First-principles data

When ordered Hf0.5Zr0.25Ti0.25O2 [I-42m] is calculated with DFT-PBE, the average electronic part of the relative permittivity is 5.488. When a (100)-oriented surface of V2RuCoSi2 [Pmn21] (7.4 Å thick) is calculated with DFT-PBE, the workfunction is 4.7 eV. We ran DFT-PBEsol on a film with its surfaces parallel to the (110) planes of Ra (~11 Å thick, outermost Ra replaced by Mo) and found that its net magnetization is 3.3 μ_B/atom. When V3BiSb [R-3m] is calculated with PET-MAD-S 1.6 (machine-learned potential), the V/N is 18 Å³ per atom. When a neutral Ba interstitial in BaI2 [P31m] (27-atom cell, Ba-rich) is calculated with DFT-PBE (remark: doubtful), the defect formation energy is 0.8 eV. When BaSrZrMnO6 [Pmmm] is calculated with DFT-HSE06 (remark: not the ground state), the maximum local spin moment is 2.670 μ_B. We ran PBE+D3(BJ) on Hg on the In site in ordered In0.5Ga0.5Te [P-6m2] (1 out of 8) and found that its lattice parameter along the a axis is 4.198 Å, its unit-cell parameter c is 16.57 Å, its average bond length at the dopant site (4 nearest neighbors) is 2.820 Å and its volumetric strain based on volume per atom is -1.407 %. When a film with its surfaces parallel to the (111) planes of MnPt3 (~9 Å thick, outermost Mn replaced by Mo) is calculated with DFT-PBEsol, the mean density of states in a window of roughly ±0.2 eV centred on EF is 0.793 states/eV per atom, the spin polarization around the Fermi energy is 12.59 % and the maximum local spin moment is 3.838 μ_B. When a sheet of NbReS4 is calculated with SCAN, the ionisation energy is 6.0 eV. We ran PET-MAD-S 1.6 (machine-learned potential) on ordered SnGe0.5Si1.5N4 [R3m] and found that its bulk modulus B is 237 GPa. We ran HSE06@PBE on an ultrathin sheet of BiSb3Se3Te3 [Cm] (2L) and found that its calculated Eg is 0.6 eV. We ran DFT-PBE on a (010)-oriented surface of Ti2SO [Imm2] (12.2 Å thick) (remark: doubtful: it includes the strain energy of another functional's geometry) and found that its specific surface energy is 1.0 J/m^2. We ran optB88-vdW on an ultrathin sheet of alpha-TiBr3 (2L) and found that its mean density of states in a window of roughly ±0.2 eV centred on EF is 0.752 states/eV per atom, its spin polarization around the Fermi energy is 99.99 % and its maximum local spin moment is 0.973 μ_B. When In on the Si site (next to 6 Ni and 3 Pt) in NiPtSi [P31m] (1 out of 9) is calculated with DFT-PBEsol, the lattice parameter along the a axis is 6.521 Å, the unit-cell parameter c is 3.229 Å, the average bond length at the dopant site (9 nearest neighbors) is 2.687 Å and the volumetric strain based on volume per atom is 2.450 %. We ran DFT-PBEsol on In2SeS [Pmn21] and found that its hole conductivity effective mass (directional harmonic mean) is 0.617 m_e. When a (11-20)-oriented surface of GeSi5 [P3m1] (H-terminated 5.9 Å slab) is calculated with WC, the electron affinity (EA) is 3.3 eV. We ran DFT-PBEsol on a (101)-oriented surface of KInTe2 [I4/mcm] (11.1 Å thick) and found that its mean nearest-neighbour (NN) spacing is 2.936 Å, its extent of the slab's atomic coordinates along the surface normal is 9.415 Å and its minimum nearest-neighbour distance is 2.628 Å. We ran DFT-PBEsol on Ga on the Cd site in ordered CdSe0.75S0.25 [P-43m] (1 out of 16) (remark: doubtful) and found that its substitution energy is 0.6 eV. When MoSeTe [R3m] is calculated with DFT (LDA), the hole conductivity effective mass (directional harmonic mean) is 1.072 m_e. We ran MEAM (force field) on a (001)-oriented surface of fcc Pd (3.9 Å thick) and found that its specific surface energy is 1.7 J/m^2. In the lab, Pd (fcc, Fm-3m) shows a mean surface energy of 2.1 J/m². When In4PN3 [P-43m] is calculated with PET-MAD-S 1.6 (machine-learned potential), the bulk modulus B is 112 GPa. We ran PET-OMat-S (machine-learned potential) on a neutral Li interstitial in NaCl-type SrS (S-rich environment, 32 atoms per supercell) and found that its defect formation energy is 0.7 eV. When a neutral F interstitial in alpha-TeO2 [P41212] (24-atom cell) is calculated with DFT-r2SCAN, the total magnetic moment per cell is 1 μ_B and the maximum local spin moment is 0.236 μ_B. We ran DFT-PBEsol on Rb2LiInCl6 [R-3m] and found that its conduction-band effective mass is 0.68 m_e. We ran SevenNet-0 (machine-learned potential) on Cd2AlGa3S8 [C2] and found that its bulk modulus B is 35 GPa. When a neutral missing N atom (site 5 of 6) in Ga5InN6 [P3m1] (supercell size: 48 atoms) is calculated with PBE+D3, the calculated largest Eg near the Fermi energy is 1.135 eV and the calculated HOMO-LUMO energy gap ΔEHL is 0.000 eV. We ran DFT-r2SCAN on a (11-20)-oriented surface of TiNb2MoN4 [P-6m2] (5.8 Å thick) and found that its mean density of states in a window of roughly ±0.2 eV centred on EF is 0.622 states/eV per atom. We ran DFT-PBE on Na on the Zn site in smithsonite (ZnCO3) [R-3c] (1 out of 8) (remark: doubtful) and found that its total magnetic moment per cell is 0.457 μ_B and its maximum local spin moment is 0.015 μ_B. When the (11-20) surface of CdZnSe2 [P3m1] (4.1 Å film) is calculated with HSE06@PBE, the ionisation energy is 6.6 eV. When a neutral As vacancy in GaAl3AsSb3 [R3m] (32-atom cell) is calculated with DFT-r2SCAN, the mean outward relaxation of the nearest neighbours around the defect is -0.165 Å and the largest displacement magnitude among host-lattice atoms is 0.879 Å. When a (10-10)-oriented surface of ordered Hg0.5Zn0.5Se [P63mc] (11.0 Å thick) is calculated with DFT-PBE, the ionisation energy is 5.3 eV. When a neutral missing Hf atom in Co2HfSi2 [I4/mmm] (biaxially strained by -1.5% in the (001) plane (ordered-cell indices), supercell of 25 atoms, chemical potentials of the pure elements) is calculated with DFT-PBEsol (remark: doubtful: it includes the strain energy of another functional's geometry), the defect formation energy is 4.4 eV.